DFT results

## Ba3ZrFe2O9 (P-3m1), K incorporated on the Ba sublattice (K(Ba)) (site 2 of 2), 1 out of 9
WC results
remark: doubtful: it includes the strain energy of another functional's geometry
substitution energy: 3.97 eV

## U3Fe2PtGa3 (P3), Cu incorporated on the Fe sublattice (Cu(Fe)) (next to 6 Ga and 3 U), 1 out of 6
MACE-MPA-0 (machine-learned potential) results
substitution energy: -0.11 eV

## wolframite InTaO4, Pd incorporated on the Ta sublattice (Pd(Ta)), 1 out of 4
r2SCAN results
substitution energy: 11.20 eV

## NbSe2 (P-6m2), Pb incorporated on the Nb sublattice (Pb(Nb)) (site 3 of 3), 1 out of 12
r2SCAN+D3(BJ) results
remark: doubtful: it includes the strain energy of another functional's geometry
substitution energy: 3.82 eV